First-principles data

r2SCAN+D4 run on ordered GaTe₀.₅Se₀.₅ (space group P3̄m1), two-dimensional structure, thickness 1 layer (remark: doubtful) finished: EA = 4.03 eV